Simulation summary

[r2SCAN with independent particles and HSE06's gap, where absorption reaches 1 per μm] Ti₂SrO₅ (No. 63), gap: HSE06, wavelength: 589, thickness: 500: E(α = 1 μm⁻¹) = 4.00 eV